tetragonal Au4 Mg5 Ni1 (space group P4/mmm); DFT (r2SCAN); bulk modulus 94 GPa
monoclinic Cu4 Mn1 Pd1 (space group C2/m); DFT (r2SCAN); bulk modulus 151 GPa
cubic La6 Mg23 P1 (space group Fm-3m); DFT (r2SCAN); bulk modulus 41 GPa
triclinic C11H8FeN4O7 (space group P-1); r2SCAN+rVV10; bulk modulus 22 GPa
CaY3Mn4O12 (space group Pm); r2SCAN+U; bulk modulus 180 GPa
trigonal Ga1 In1 S1 Se1 (space group P3m1); r2SCAN+rVV10; bulk modulus 30 GPa
orthorhombic Ba3 Bi2 O1 (space group Pbam); r2SCAN+rVV10; bulk modulus 32 GPa
Sc4Cu2ZnGa (space group R-3m); DFT (r2SCAN); bulk modulus 90 GPa
orthorhombic Mg1 Pt2 Si1 (space group Cmcm); DFT (r2SCAN); bulk modulus 157 GPa
monoclinic Ge2 La2 Pd1 (space group C2/m); DFT (r2SCAN); bulk modulus 76 GPa
half-Heusler MnPtSb; DFT (r2SCAN); bulk modulus 118 GPa
tetragonal Ag3 Mg2 Sc2 Zn1 (space group P-4m2); DFT (r2SCAN); bulk modulus 79 GPa
monoclinic Ba2 Ce1 Nb1 O6 (space group C2/m); r2SCAN+U; bulk modulus 132 GPa
AlVMoO7 (space group Pnma); DFT (r2SCAN); bulk modulus 88 GPa
monoclinic Ag1 Cu3 (space group C2/m); DFT (r2SCAN); bulk modulus 139 GPa
hexagonal Ca3 Ga3 Ge2 Pd1 (space group P-62m); DFT (r2SCAN); bulk modulus 67 GPa
tetragonal Au3 Mg2 Sn1 (space group P4/mmm); DFT (r2SCAN); bulk modulus 90 GPa
tetragonal Ge2 La1 Rh1 Si1 (space group I4mm); DFT (r2SCAN); bulk modulus 110 GPa
BaHf(BO3)2 (space group R-3); DFT (r2SCAN); bulk modulus 100 GPa
tetragonal B2 Nb1 (space group I41/amd); DFT (r2SCAN); bulk modulus 301 GPa
orthorhombic Au2 Ga3 Y3 (space group Cmcm); DFT (r2SCAN); bulk modulus 91 GPa
triclinic F3 O3 V2 (space group P1); r2SCAN+U; bulk modulus 34 GPa
monoclinic Ir2 P2 Sr1 (space group C2/c); DFT (r2SCAN); bulk modulus 146 GPa
monoclinic Cs1 S2 Sb1 (space group P21/c); r2SCAN+rVV10; bulk modulus 21 GPa
rhombohedral Ag3 F8 Pd1 (space group R-3m); DFT (r2SCAN); bulk modulus 70 GPa
orthorhombic Nb1 S8 V1 W2 (space group Pmm2); r2SCAN+rVV10; bulk modulus 56 GPa
BaMgAgAl2 (space group Imm2); DFT (r2SCAN); bulk modulus 48 GPa
orthorhombic C1 La3 O2 (space group Immm); DFT (r2SCAN); bulk modulus 117 GPa
orthorhombic Al1 B4 Mn3 (space group Pmmm); DFT (r2SCAN); bulk modulus 152 GPa
Sr4NiSb3O12 (space group Im-3m); r2SCAN+U; bulk modulus 148 GPa
tetragonal La4 Mg5 Y1 (space group P4/mmm); DFT (r2SCAN); bulk modulus 35 GPa
rhombohedral Au1 Cu2 Sc4 Zn1 (space group R-3m); DFT (r2SCAN); bulk modulus 96 GPa